According to r²SCAN on r²SCAN+rVV10 geometries, a free-standing (001) film of 6 cation layers cut from tetragonal (P42/nmc) Hf0.5Zr0.5O2 (indexed on a 3.6 × 3.6 × 5.2 Å cell, Hf and Zr in alternate planes, with 2 HCl taken up on each face per 26 Å² cell) (remark: not checked against measurements; sensitive to the arrangement of H) has an absolute vacuum-level difference between the two surfaces of 0.00 eV.

At the r²SCAN+rVV10 level, a slab model of the tetragonal ZrO2 (101) surface (P42/nmc, free-standing, 8 cation layers) (Miller indices referred to a 3.6 × 3.6 × 5.2 Å cell, 4 H2O adsorbed per 45 Å² surface cell on each side) (remark: not checked against measurements; sensitive to the arrangement of H) shows an absolute vacuum-level difference between the two surfaces of 0.01 eV and an ionisation energy minus that of the adsorbate-free film (taken from the bulk valence band edge, mean of both sides) of -1.68 eV.